Relaxed structures from a DFT study of the reaction N-H* + FeCp2 → N-Fe(C5H5)* + CpH (first ligand exchange) on β-Si3N4(0001) with 6.0 NH2 and 6.0 NH per nm²

They can include metastable forms and reference structures, such as a clean host or a free molecule. Learned potentials proposed many of the starting structures, and made any amorphous part.

A slab (C5FeH49N69Si45), relaxed in r2SCAN+rVV10 with the first 60 atoms held:
169
Lattice="13.1581 0 0 -6.5791 11.3953 0 0 0 27.5" pbc="T T F"
H 10.907 0.976 6
H 6.859 1.361 6
H 1.971 1.461 6
H 4.328 4.775 6
H 0.28 5.159 6
H 8.55 5.26 6
H -2.251 8.573 6
H 6.859 8.958 6
H 1.971 9.058 6
H 4.546 1.866 6.36
H -0.657 2.727 6.36
H 9.269 3.005 6.359
H -2.033 5.664 6.36
H 5.922 6.525 6.36
H 2.689 6.803 6.359
H 4.546 9.463 6.36
H -0.657 10.323 6.36
H -3.89 10.602 6.359
N 8.772 0 7.197
Si 10.487 0.212 7.197
Si 7.731 1.379 7.197
Si 1.52 2.207 7.197
N -0.203 2.392 7.197
N 4.609 2.426 7.197
N 8.752 2.779 7.197
N 2.193 3.798 7.197
Si 3.908 4.011 7.197
Si 1.152 5.177 7.197
Si 8.099 6.006 7.197
N -1.97 6.225 7.197
N 6.376 6.191 7.197
N 2.173 6.577 7.197
N -4.386 7.597 7.197
Si -2.672 7.809 7.197
Si 7.731 8.975 7.197
Si 1.52 9.804 7.197
N -0.203 9.989 7.197
N 4.609 10.023 7.197
N -4.406 10.375 7.197
N 4.386 0 8.649
N 10.985 1.02 8.649
N 1.97 1.372 8.649
N 6.783 1.406 8.649
Si 5.059 1.591 8.649
Si -1.152 2.42 8.649
Si 9.251 3.586 8.649
N -2.193 3.799 8.649
N 4.406 4.818 8.649
N 0.203 5.205 8.649
N 8.549 5.171 8.649
Si -1.52 5.389 8.649
Si 5.427 6.218 8.649
Si 2.672 7.384 8.649
N 4.386 7.597 8.649
N -2.173 8.617 8.649
N 1.97 8.969 8.649
N 6.782 9.003 8.649
Si 5.059 9.188 8.649
Si -1.152 10.017 8.649
Si -3.908 11.183 8.649
Si 10.495 0.2 10.103
Si 7.737 1.392 10.108
Si 1.505 2.208 10.101
N -0.221 2.386 10.093
N 4.629 2.415 10.097
N 8.758 2.793 10.094
N 2.194 3.798 10.131
Si 3.917 3.999 10.103
Si 1.16 5.19 10.102
Si 8.084 6.005 10.103
N -1.963 6.211 10.093
N 6.36 6.192 10.094
N 2.182 6.592 10.095
N 8.771 7.596 10.132
Si -2.667 7.796 10.101
Si 7.738 8.987 10.103
Si 1.504 9.807 10.099
N -0.219 9.99 10.09
N 4.62 10.012 10.094
N -4.398 10.389 10.095
N 8.773 0.002 10.155
N 1.96 8.982 11.543
Si -1.167 10.006 11.548
N 4.386 0.001 11.646
N 10.979 1.003 11.56
N 1.954 1.378 11.554
N 6.807 1.406 11.572
Si 5.08 1.586 11.56
Si -1.166 2.411 11.554
Si 9.245 3.598 11.557
N 10.963 3.8 11.646
N 4.411 4.808 11.554
N 0.216 5.221 11.554
N 8.528 5.171 11.559
Si -1.503 5.387 11.555
Si 5.417 6.212 11.556
Si 2.669 7.405 11.555
N -2.17 8.6 11.554
N 6.797 9.02 11.559
Si 5.077 9.188 11.556
Si -3.912 11.2 11.556
N 4.388 7.603 11.65
N -0.144 2.444 12.919
N 4.546 2.461 12.924
N 8.769 2.7 12.933
N 6.424 6.223 12.937
N -2.017 6.252 12.935
N 2.168 6.535 12.933
N -0.154 10.018 12.918
N 4.559 10.056 12.936
N -4.403 10.323 12.939
Si 10.496 0.239 13.04
Si 1.546 2.22 13.013
Si 3.895 4.038 13.018
Si 1.143 5.172 13.02
Si 8.118 6.009 13.021
Si -2.678 7.826 13.02
Si 7.725 8.962 13.023
Si 1.527 9.754 13.031
Si 7.712 1.365 13.056
N 2.194 3.811 13.184
N -4.384 7.599 13.188
N 2.197 11.373 13.369
H 4.143 1.829 13.615
H 9.531 2.666 13.611
H -0.484 3.125 13.598
H -2.425 5.619 13.623
H 2.897 6.53 13.644
H 6.081 6.896 13.622
H 4.154 9.422 13.624
H -3.646 10.283 13.621
H -0.504 10.659 13.627
N 10.985 1.199 14.379
N 2.094 1.384 14.423
N 6.664 1.354 14.411
N 4.345 4.928 14.429
N 0.143 5.098 14.428
N 8.675 5.166 14.423
N -2.23 8.726 14.427
N 6.722 8.893 14.43
H 11.97 1.405 14.462
H 6.001 2.107 14.511
N 2.061 9.041 14.469
H 1.782 0.432 14.553
H 8.363 4.214 14.55
H 5.325 5.128 14.566
H -0.513 5.852 14.572
H -1.248 8.91 14.577
H 6.056 9.639 14.575
H 1.818 8.1 14.742
H 10.569 0.928 15.258
H 7.082 1.066 15.282
H 2.03 1.916 15.279
H 3.907 4.612 15.282
H 0.64 4.874 15.279
H 8.617 5.692 15.284
H -2.679 8.417 15.278
H 7.213 8.665 15.283
Fe 2.245 10.501 15.554
H 8.726 1.687 16.924
C 8.775 0.617 17.074
H 0.04 11.393 17.121
H 10.973 0.238 17.199
C 1.085 11.123 17.164
C 3.385 11.249 17.217
H 1.015 8.902 17.436
C 1.601 9.805 17.354
C 3.023 9.887 17.382
H 3.707 9.057 17.479

A slab (C5FeH49N69Si45), relaxed in r2SCAN+rVV10 with the first 60 atoms held:
169
Lattice="13.1581 0 0 -6.5791 11.3953 0 0 0 27.5" pbc="T T F"
H 10.907 0.976 6
H 6.859 1.361 6
H 1.971 1.461 6
H 4.328 4.775 6
H 0.28 5.159 6
H 8.55 5.26 6
H -2.251 8.573 6
H 6.859 8.958 6
H 1.971 9.058 6
H 4.546 1.866 6.36
H -0.657 2.727 6.36
H 9.269 3.005 6.359
H -2.033 5.664 6.36
H 5.922 6.525 6.36
H 2.689 6.803 6.359
H 4.546 9.463 6.36
H -0.657 10.323 6.36
H -3.89 10.602 6.359
N 8.772 0 7.197
Si 10.487 0.212 7.197
Si 7.731 1.379 7.197
Si 1.52 2.207 7.197
N -0.203 2.392 7.197
N 4.609 2.426 7.197
N 8.752 2.779 7.197
N 2.193 3.798 7.197
Si 3.908 4.011 7.197
Si 1.152 5.177 7.197
Si 8.099 6.006 7.197
N -1.97 6.225 7.197
N 6.376 6.191 7.197
N 2.173 6.577 7.197
N -4.386 7.597 7.197
Si -2.672 7.809 7.197
Si 7.731 8.975 7.197
Si 1.52 9.804 7.197
N -0.203 9.989 7.197
N 4.609 10.023 7.197
N -4.406 10.375 7.197
N 4.386 0 8.649
N 10.985 1.02 8.649
N 1.97 1.372 8.649
N 6.783 1.406 8.649
Si 5.059 1.591 8.649
Si -1.152 2.42 8.649
Si 9.251 3.586 8.649
N -2.193 3.799 8.649
N 4.406 4.818 8.649
N 0.203 5.205 8.649
N 8.549 5.171 8.649
Si -1.52 5.389 8.649
Si 5.427 6.218 8.649
Si 2.672 7.384 8.649
N 4.386 7.597 8.649
N -2.173 8.617 8.649
N 1.97 8.969 8.649
N 6.782 9.003 8.649
Si 5.059 9.188 8.649
Si -1.152 10.017 8.649
Si -3.908 11.183 8.649
N 8.771 0.002 10.131
Si 10.493 0.2 10.103
Si 7.737 1.392 10.103
Si 1.505 2.206 10.104
N -0.218 2.389 10.094
N 4.619 2.414 10.094
N 8.761 2.791 10.094
Si 3.917 3.998 10.108
Si 1.162 5.189 10.098
Si 8.084 6.004 10.103
N -1.961 6.209 10.095
N 6.356 6.179 10.097
N 2.182 6.59 10.09
N -4.387 7.596 10.131
Si -2.664 7.795 10.102
Si 7.739 8.988 10.101
Si 1.506 9.807 10.101
N -0.218 9.99 10.093
N 4.618 10.01 10.095
N -4.401 10.394 10.093
N 2.194 3.797 10.154
N 0.219 5.207 11.544
Si 2.672 7.405 11.546
N 4.388 0.001 11.646
N 10.992 0.999 11.558
N 1.957 1.386 11.561
N 6.793 1.425 11.559
Si 5.072 1.589 11.558
Si -1.161 2.404 11.556
Si 9.249 3.598 11.556
N 4.393 4.797 11.571
N 8.538 5.171 11.554
Si -1.501 5.38 11.555
Si 5.412 6.202 11.56
N 4.389 7.597 11.645
N -2.163 8.595 11.555
N 1.955 8.976 11.553
N 6.796 9.014 11.554
Si 5.078 9.183 11.556
Si -1.162 10.004 11.555
Si -3.908 11.2 11.554
N -2.189 3.793 11.65
N -0.15 2.418 12.935
N 4.533 2.45 12.934
N 8.757 2.72 12.937
N -2.005 6.245 12.936
N 6.435 6.225 12.925
N 2.177 6.521 12.915
N -0.155 10.016 12.935
N 4.563 10.046 12.939
N -4.388 10.295 12.919
Si 10.478 0.224 13.023
Si 7.724 1.36 13.022
Si 1.54 2.188 13.044
Si 1.117 5.193 13.023
Si 8.126 6.002 13.018
Si -2.671 7.817 13.021
Si 7.73 8.945 13.013
Si 1.538 9.802 13.02
Si 3.905 4.034 13.057
N -4.375 7.588 13.184
N 2.194 11.392 13.188
N 2.172 3.808 13.365
H 4.118 1.809 13.612
H 9.511 2.681 13.622
H -0.509 3.058 13.64
H -2.399 5.616 13.634
H 2.907 6.503 13.625
H 6.088 6.887 13.619
H 4.15 9.411 13.621
H -3.628 10.248 13.597
H -0.498 10.687 13.622
H 1.82 0.323 14.449
N 10.922 1.125 14.431
N 2.13 1.282 14.378
N 6.715 1.298 14.423
N 4.411 4.945 14.415
N 8.675 5.167 14.428
N -2.234 8.72 14.428
N 6.732 8.889 14.423
N 2.094 8.964 14.427
H 6.042 2.041 14.549
N 0.242 5.128 14.478
H 5.393 5.135 14.535
H 6.062 9.633 14.55
H 11.903 1.312 14.582
H 8.356 4.218 14.565
H 1.764 8.021 14.58
H -1.253 8.915 14.57
H -0.493 5.782 14.712
H 10.473 0.816 15.282
H 7.198 1.086 15.285
H 2.056 1.779 15.253
H 3.929 4.728 15.275
H 8.616 5.704 15.282
H -2.674 8.402 15.28
H 7.225 8.682 15.28
H 2.054 9.507 15.278
Fe 1.346 4.247 15.58
H 3.44 2.754 16.857
H 0.9 1.852 17.021
C 2.558 3.358 17.02
C 1.218 2.883 17.085
C 2.527 4.778 17.136
H 3.379 5.443 17.122
H -0.725 3.977 17.333
C 0.353 4.011 17.281
C 1.162 5.18 17.318
H 0.811 6.198 17.403

A slab (C5FeH49N69Si45), relaxed in r2SCAN+rVV10 with the first 60 atoms held:
169
Lattice="13.1581 0 0 -6.5791 11.3953 0 0 0 27.5" pbc="T T F"
H 10.907 0.976 6
H 6.859 1.361 6
H 1.971 1.461 6
H 4.328 4.775 6
H 0.28 5.159 6
H 8.55 5.26 6
H -2.251 8.573 6
H 6.859 8.958 6
H 1.971 9.058 6
H 4.546 1.866 6.36
H -0.657 2.727 6.36
H 9.269 3.005 6.359
H -2.033 5.664 6.36
H 5.922 6.525 6.36
H 2.689 6.803 6.359
H 4.546 9.463 6.36
H -0.657 10.323 6.36
H -3.89 10.602 6.359
N 8.772 0 7.197
Si 10.487 0.212 7.197
Si 7.731 1.379 7.197
Si 1.52 2.207 7.197
N -0.203 2.392 7.197
N 4.609 2.426 7.197
N 8.752 2.779 7.197
N 2.193 3.798 7.197
Si 3.908 4.011 7.197
Si 1.152 5.177 7.197
Si 8.099 6.006 7.197
N -1.97 6.225 7.197
N 6.376 6.191 7.197
N 2.173 6.577 7.197
N -4.386 7.597 7.197
Si -2.672 7.809 7.197
Si 7.731 8.975 7.197
Si 1.52 9.804 7.197
N -0.203 9.989 7.197
N 4.609 10.023 7.197
N -4.406 10.375 7.197
N 4.386 0 8.649
N 10.985 1.02 8.649
N 1.97 1.372 8.649
N 6.783 1.406 8.649
Si 5.059 1.591 8.649
Si -1.152 2.42 8.649
Si 9.251 3.586 8.649
N -2.193 3.799 8.649
N 4.406 4.818 8.649
N 0.203 5.205 8.649
N 8.549 5.171 8.649
Si -1.52 5.389 8.649
Si 5.427 6.218 8.649
Si 2.672 7.384 8.649
N 4.386 7.597 8.649
N -2.173 8.617 8.649
N 1.97 8.969 8.649
N 6.782 9.003 8.649
Si 5.059 9.188 8.649
Si -1.152 10.017 8.649
Si -3.908 11.183 8.649
N 8.772 0.002 10.132
Si 10.493 0.2 10.103
Si 7.737 1.392 10.103
Si 1.505 2.207 10.104
N -0.218 2.388 10.094
N 4.619 2.414 10.094
N 8.761 2.791 10.094
Si 3.916 3.998 10.108
Si 1.162 5.189 10.098
Si 8.084 6.004 10.103
N -1.962 6.21 10.095
N 6.356 6.179 10.097
N 2.183 6.59 10.09
N 8.771 7.596 10.131
Si -2.665 7.796 10.102
Si 7.738 8.988 10.102
Si 1.506 9.806 10.101
N -0.218 9.99 10.093
N 4.617 10.01 10.095
N -4.402 10.394 10.094
N 2.195 3.797 10.155
N 0.219 5.207 11.542
Si 2.67 7.403 11.548
N 4.388 0.001 11.646
N 10.993 0.999 11.559
N 1.957 1.386 11.561
N 6.793 1.425 11.559
Si 5.073 1.589 11.557
Si -1.161 2.404 11.556
Si 9.25 3.598 11.556
N -2.189 3.794 11.65
N 4.393 4.798 11.572
N 8.538 5.171 11.554
Si -1.501 5.381 11.554
Si 5.412 6.203 11.56
N 4.387 7.596 11.646
N -2.165 8.597 11.555
N 1.954 8.975 11.554
N 6.795 9.014 11.554
Si 5.077 9.183 11.556
Si -1.162 10.004 11.555
Si -3.908 11.199 11.554
N -0.15 2.42 12.936
N 4.533 2.45 12.933
N 8.757 2.721 12.937
N -2.004 6.25 12.933
N 6.437 6.228 12.924
N 2.174 6.52 12.917
N -0.156 10.017 12.935
N 4.562 10.046 12.939
N -4.39 10.297 12.92
Si 10.478 0.225 13.023
Si 7.724 1.361 13.021
Si 1.538 2.187 13.041
Si 1.105 5.197 13.03
Si 8.128 6.003 13.018
Si -2.671 7.818 13.02
Si 7.729 8.946 13.013
Si 1.537 9.802 13.02
Si 3.905 4.034 13.057
N -4.376 7.59 13.185
N 2.193 11.393 13.188
N 2.172 3.807 13.37
H 4.123 1.807 13.612
H 9.511 2.682 13.622
H -0.498 3.086 13.625
H -2.373 5.62 13.643
H 2.904 6.502 13.627
H 6.092 6.893 13.615
H 4.15 9.412 13.621
H -3.63 10.25 13.598
H -0.499 10.687 13.622
N 10.92 1.126 14.43
N 2.122 1.282 14.38
N 6.716 1.299 14.423
N 4.42 4.945 14.413
N 8.673 5.168 14.429
N -2.234 8.721 14.428
N 6.731 8.89 14.423
N 2.092 8.964 14.427
H 1.81 0.325 14.459
N 0.22 5.093 14.468
H 5.404 5.143 14.511
H 11.899 1.328 14.575
H 6.048 2.045 14.552
H 8.355 4.219 14.566
H 1.761 8.021 14.577
H -1.252 8.915 14.567
H 6.062 9.635 14.553
H -0.474 5.773 14.741
H 10.476 0.816 15.283
H 7.201 1.084 15.283
H 2.095 1.774 15.261
H 3.965 4.722 15.285
H 8.616 5.705 15.283
H -2.667 8.395 15.281
H 7.224 8.679 15.279
H 2.049 9.507 15.278
Fe 1.391 4.204 15.553
H 3.627 2.927 16.946
C 2.693 3.453 17.086
H 3.31 5.609 17.137
H 1.203 1.791 17.195
C 1.414 2.85 17.217
C 2.526 4.866 17.171
C 1.134 5.129 17.346
C 0.449 3.88 17.371
H 0.678 6.105 17.419
H -0.619 3.742 17.454

A slab (C5FeH49N69Si45), relaxed in r2SCAN+rVV10 with the first 60 atoms held:
169
Lattice="13.1581 0 0 -6.5791 11.3953 0 0 0 27.5" pbc="T T F"
H 10.907 0.976 6
H 6.859 1.361 6
H 1.971 1.461 6
H 4.328 4.775 6
H 0.28 5.159 6
H 8.55 5.26 6
H -2.251 8.573 6
H 6.859 8.958 6
H 1.971 9.058 6
H 4.546 1.866 6.36
H -0.657 2.727 6.36
H 9.269 3.005 6.359
H -2.033 5.664 6.36
H 5.922 6.525 6.36
H 2.689 6.803 6.359
H 4.546 9.463 6.36
H -0.657 10.323 6.36
H -3.89 10.602 6.359
N 8.772 0 7.197
Si 10.487 0.212 7.197
Si 7.731 1.379 7.197
Si 1.52 2.207 7.197
N -0.203 2.392 7.197
N 4.609 2.426 7.197
N 8.752 2.779 7.197
N 2.193 3.798 7.197
Si 3.908 4.011 7.197
Si 1.152 5.177 7.197
Si 8.099 6.006 7.197
N -1.97 6.225 7.197
N 6.376 6.191 7.197
N 2.173 6.577 7.197
N -4.386 7.597 7.197
Si -2.672 7.809 7.197
Si 7.731 8.975 7.197
Si 1.52 9.804 7.197
N -0.203 9.989 7.197
N 4.609 10.023 7.197
N -4.406 10.375 7.197
N 4.386 0 8.649
N 10.985 1.02 8.649
N 1.97 1.372 8.649
N 6.783 1.406 8.649
Si 5.059 1.591 8.649
Si -1.152 2.42 8.649
Si 9.251 3.586 8.649
N -2.193 3.799 8.649
N 4.406 4.818 8.649
N 0.203 5.205 8.649
N 8.549 5.171 8.649
Si -1.52 5.389 8.649
Si 5.427 6.218 8.649
Si 2.672 7.384 8.649
N 4.386 7.597 8.649
N -2.173 8.617 8.649
N 1.97 8.969 8.649
N 6.782 9.003 8.649
Si 5.059 9.188 8.649
Si -1.152 10.017 8.649
Si -3.908 11.183 8.649
Si 10.495 0.2 10.104
Si 7.737 1.393 10.108
Si 1.505 2.208 10.101
N -0.221 2.386 10.093
N 4.63 2.416 10.097
N 8.758 2.793 10.095
N 2.194 3.798 10.13
Si 3.917 3.999 10.103
Si 1.16 5.19 10.102
Si 8.085 6.004 10.103
N -1.963 6.211 10.094
N 6.361 6.192 10.094
N 2.182 6.592 10.095
N 8.771 7.595 10.133
Si -2.667 7.796 10.101
Si 7.739 8.987 10.102
Si 1.504 9.807 10.097
N -0.219 9.99 10.09
N 4.62 10.012 10.094
N -4.399 10.389 10.095
N 8.772 0.002 10.154
N 1.96 8.982 11.543
Si -1.17 10.007 11.545
N 4.385 0.003 11.645
N 10.978 1.002 11.561
N 1.954 1.379 11.554
N 6.807 1.405 11.572
Si 5.082 1.587 11.561
Si -1.166 2.41 11.554
Si 9.246 3.598 11.558
N -2.195 3.8 11.646
N 4.411 4.809 11.554
N 0.217 5.224 11.555
N 8.528 5.171 11.559
Si -1.503 5.387 11.556
Si 5.418 6.211 11.556
Si 2.67 7.405 11.555
N -2.172 8.601 11.553
N 6.797 9.019 11.558
Si 5.078 9.187 11.556
Si -3.912 11.201 11.555
N 4.388 7.602 11.651
N -0.142 2.446 12.918
N 4.552 2.463 12.926
N 8.769 2.701 12.935
N 6.424 6.223 12.937
N -2.016 6.253 12.935
N 2.171 6.536 12.936
N -0.157 10.021 12.914
N 4.56 10.056 12.935
N -4.402 10.324 12.938
Si 10.494 0.239 13.044
Si 1.547 2.221 13.013
Si 3.898 4.037 13.019
Si 1.144 5.173 13.02
Si 8.119 6.008 13.022
Si -2.678 7.826 13.02
Si 7.726 8.962 13.022
Si 1.522 9.766 13.022
Si 7.713 1.365 13.058
N 2.196 3.812 13.184
N -4.384 7.599 13.188
N 2.196 11.372 13.366
H 4.156 1.831 13.621
H 9.53 2.664 13.614
H -0.483 3.128 13.596
H -2.421 5.621 13.624
H 2.914 6.51 13.633
H 6.081 6.895 13.622
H 4.185 9.425 13.64
H -3.644 10.281 13.619
H -0.507 10.662 13.625
N 10.985 1.203 14.378
N 6.673 1.343 14.417
N 2.096 1.385 14.422
N 4.344 4.933 14.428
N 0.144 5.096 14.427
N 8.677 5.168 14.424
N -2.231 8.727 14.426
N 6.724 8.898 14.431
H 1.79 0.431 14.547
H 11.97 1.412 14.45
H 6.022 2.101 14.549
N 2.014 9.039 14.477
H 8.367 4.215 14.555
H 5.324 5.129 14.569
H -0.508 5.85 14.584
H -1.249 8.914 14.578
H 6.071 9.654 14.581
H 1.81 8.077 14.711
H 10.589 0.892 15.253
H 7.101 1.02 15.273
H 2.03 1.913 15.28
H 3.9 4.623 15.281
H 0.634 4.848 15.275
H 8.624 5.696 15.284
H -2.682 8.427 15.279
H 7.216 8.664 15.282
Fe 2.228 10.435 15.579
H 9.098 1.591 16.866
C 9 0.526 17.025
H 4.542 11.203 17.006
H 6.781 0.232 17.142
C 3.488 10.979 17.078
C 1.196 11.204 17.144
H 3.473 8.746 17.31
C 2.922 9.674 17.271
C 1.507 9.815 17.315
H 0.787 9.015 17.401

A slab (C5FeH49N69Si45), relaxed in r2SCAN+rVV10 with the first 60 atoms held:
169
Lattice="13.1581 0 0 -6.5791 11.3953 0 0 0 27.5" pbc="T T F"
H 10.907 0.976 6
H 6.859 1.361 6
H 1.971 1.461 6
H 4.328 4.775 6
H 0.28 5.159 6
H 8.55 5.26 6
H -2.251 8.573 6
H 6.859 8.958 6
H 1.971 9.058 6
H 4.546 1.866 6.36
H -0.657 2.727 6.36
H 9.269 3.005 6.359
H -2.033 5.664 6.36
H 5.922 6.525 6.36
H 2.689 6.803 6.359
H 4.546 9.463 6.36
H -0.657 10.323 6.36
H -3.89 10.602 6.359
N 8.772 0 7.197
Si 10.487 0.212 7.197
Si 7.731 1.379 7.197
Si 1.52 2.207 7.197
N -0.203 2.392 7.197
N 4.609 2.426 7.197
N 8.752 2.779 7.197
N 2.193 3.798 7.197
Si 3.908 4.011 7.197
Si 1.152 5.177 7.197
Si 8.099 6.006 7.197
N -1.97 6.225 7.197
N 6.376 6.191 7.197
N 2.173 6.577 7.197
N -4.386 7.597 7.197
Si -2.672 7.809 7.197
Si 7.731 8.975 7.197
Si 1.52 9.804 7.197
N -0.203 9.989 7.197
N 4.609 10.023 7.197
N -4.406 10.375 7.197
N 4.386 0 8.649
N 10.985 1.02 8.649
N 1.97 1.372 8.649
N 6.783 1.406 8.649
Si 5.059 1.591 8.649
Si -1.152 2.42 8.649
Si 9.251 3.586 8.649
N -2.193 3.799 8.649
N 4.406 4.818 8.649
N 0.203 5.205 8.649
N 8.549 5.171 8.649
Si -1.52 5.389 8.649
Si 5.427 6.218 8.649
Si 2.672 7.384 8.649
N 4.386 7.597 8.649
N -2.173 8.617 8.649
N 1.97 8.969 8.649
N 6.782 9.003 8.649
Si 5.059 9.188 8.649
Si -1.152 10.017 8.649
Si -3.908 11.183 8.649
Si 10.495 0.2 10.103
Si 7.737 1.392 10.108
Si 1.505 2.208 10.101
N -0.221 2.386 10.093
N 4.629 2.415 10.097
N 8.758 2.793 10.094
N 2.194 3.798 10.13
Si 3.917 3.999 10.103
Si 1.16 5.19 10.102
Si 8.084 6.005 10.103
N -1.963 6.211 10.093
N 6.36 6.192 10.094
N 2.182 6.592 10.095
N 8.771 7.596 10.132
Si -2.667 7.796 10.101
Si 7.738 8.987 10.103
Si 1.504 9.807 10.099
N -0.219 9.99 10.09
N 4.62 10.012 10.094
N -4.398 10.389 10.095
N 8.773 0.002 10.155
N 1.96 8.982 11.543
Si -1.167 10.006 11.548
N 4.386 0.002 11.646
N 10.979 1.002 11.56
N 1.954 1.378 11.554
N 6.807 1.406 11.572
Si 5.08 1.586 11.56
Si -1.166 2.411 11.554
Si 9.245 3.598 11.557
N -2.195 3.8 11.646
N 4.411 4.808 11.554
N 0.216 5.221 11.554
N 8.528 5.171 11.559
Si -1.503 5.387 11.555
Si 5.417 6.212 11.556
Si 2.669 7.405 11.555
N 4.388 7.603 11.65
N -2.17 8.6 11.554
N 6.797 9.02 11.559
Si 5.077 9.188 11.556
Si -3.912 11.2 11.556
N -0.144 2.444 12.919
N 4.546 2.461 12.924
N 8.769 2.7 12.933
N 6.424 6.223 12.937
N -2.017 6.252 12.935
N 2.168 6.535 12.933
N -0.154 10.018 12.917
N 4.559 10.056 12.936
N -4.403 10.323 12.939
Si 10.496 0.239 13.04
Si 1.546 2.22 13.013
Si 3.895 4.038 13.018
Si 1.144 5.172 13.02
Si 8.118 6.009 13.021
Si -2.678 7.826 13.02
Si 7.725 8.962 13.023
Si 1.527 9.754 13.031
Si 7.712 1.365 13.056
N 2.194 3.811 13.184
N -4.384 7.599 13.188
N 2.197 11.373 13.37
H 4.144 1.829 13.615
H 9.531 2.666 13.611
H -0.483 3.125 13.598
H -2.425 5.619 13.623
H 2.898 6.529 13.643
H 6.081 6.896 13.622
H 4.153 9.422 13.624
H -3.646 10.283 13.621
H -0.504 10.66 13.627
N 10.986 1.2 14.378
N 2.093 1.384 14.423
N 6.664 1.354 14.411
N 4.345 4.928 14.429
N 0.143 5.098 14.428
N 8.675 5.166 14.423
N -2.23 8.726 14.427
N 6.722 8.893 14.43
H 11.971 1.405 14.461
H 6.002 2.108 14.512
N 2.059 9.04 14.469
H 1.782 0.433 14.553
H 8.363 4.214 14.55
H 5.325 5.128 14.567
H -0.513 5.852 14.572
H -1.248 8.91 14.577
H 6.056 9.639 14.574
H 1.817 8.099 14.74
H 10.571 0.927 15.258
H 7.082 1.066 15.283
H 2.03 1.917 15.279
H 3.906 4.613 15.283
H 0.64 4.874 15.279
H 8.617 5.692 15.284
H -2.679 8.417 15.278
H 7.212 8.665 15.283
Fe 2.245 10.5 15.553
H 8.765 1.688 16.918
H 6.633 0.032 17.127
C 8.798 0.618 17.07
H 10.991 0.205 17.19
C 1.095 11.142 17.166
C 3.396 11.233 17.213
H 0.991 8.922 17.44
C 1.59 9.816 17.356
C 3.013 9.876 17.381
H 3.685 9.036 17.477
